{"compound": "AgPdZr", "space_group": "I4mm", "system": "(100) surface plane, 8.7 Å slab", "method": "HSE06", "WF [eV]": 3.9}
{"compound": "AsClTe", "system": "substitutional sulfur impurity at the chlorine site in a sheet, 1 in every 12 substituted", "method": "PBEsol", "remark": "doubtful", "WF [eV]": 5.3}
{"compound": "C14 Laves phase ScTc2", "space_group": "P63/mmc", "system": "(10-10) surface plane, 4.5 Å slab", "method": "HSE06", "WF [eV]": 3.6}
{"compound": "C2RhU2", "space_group": "I4/mmm", "system": "(001) surface plane, 12.3 Å slab", "method": "mBEEF", "remark": "doubtful", "WF [eV]": 3.2}
{"compound": "Ca5Mg", "space_group": "P-6m2", "system": "(11-20) surface plane, 3.8 Å slab", "method": "r²SCAN+D3(BJ)-ATM", "WF [eV]": 2.8}
{"compound": "Ir6Nb7", "space_group": "R-3m", "system": "(10-11) surface plane, 4.5 Å slab", "method": "HSE06", "WF [eV]": 4.0}
{"compound": "C2GaGeTa4", "space_group": "P-6m2", "system": "(11-20) surface plane, 6.3 Å slab", "method": "HSE06", "WF [eV]": 4.0}
{"compound": "GeIn2N4Zn", "space_group": "I-42m", "system": "(100) surface plane, 11.9 Å slab", "method": "r²SCAN", "WF [eV]": 5.8}
{"compound": "AsHfPd", "space_group": "P-62m", "system": "(10-10) surface plane, 17.2 Å slab", "method": "HSE06", "WF [eV]": 3.9}
{"compound": "Sn3Y5", "space_group": "I4/mcm", "system": "(101) surface plane, 10.8 Å slab", "method": "PBEsol", "WF [eV]": 3.4}
{"compound": "AgY3Zn2", "space_group": "P4/mmm", "system": "(110) surface plane, 7.5 Å slab", "method": "PBEsol", "WF [eV]": 3.5}
{"compound": "RhSb2Sr6", "system": "(10-10) film, about 8 Å thick, orientation given in the ordered crystal's axes, with sodium in place of the outermost strontium", "method": "PBEsol", "WF [eV]": 2.5}
{"compound": "Se2SnTa", "space_group": "P63/mmc", "system": "(11-20) surface plane, 5.1 Å slab", "method": "r²SCAN", "WF [eV]": 4.7}
{"compound": "AuC2Hf4P", "space_group": "P-6m2", "system": "(11-20) surface plane, 8.3 Å slab", "method": "HSE06", "WF [eV]": 3.8}
{"compound": "Ag5ScY4", "space_group": "P4/mmm", "system": "(110) surface plane, 7.4 Å slab", "method": "HSE03", "WF [eV]": 3.3}
{"compound": "Ge2La2Sc", "space_group": "P4/mbm", "system": "(100) surface plane, 11.2 Å slab", "method": "HISS+SOC", "remark": "doubtful: the smearing may have much effect on the result", "WF [eV]": 2.4}